Computed values

formula & symmetry & case & functional & remark & result \\
\hline
wurtzite AlN & P63mc & As on N's site, charge +1, spin 1/2, about C3v symmetry, nucleus: Al with 4 N at 1.90 to 1.91 Å, 3.13 Å from the atom with the most spin & r2SCAN on HSE06 geometries & - & aluminum-27 nuclear quadrupole coupling eQV_zz/h 1.16 MHz; Voronoi atomic spin population ρ 0.003 electrons \\
alpha-Al2O3 & R-3c & N on O's site next to N on O's site, charge -1, spin 1/2, about C1 symmetry, nucleus: Al with 5 O at 1.87 to 2.01 Å and 1 N at 1.98 Å, 1.98 Å from the atom with the most spin & DD-PBE0 on HSE06 geometries & the sign means little, as η is near 1 & aluminum-27 nuclear quadrupole coupling eQV_zz/h -3.49 MHz \\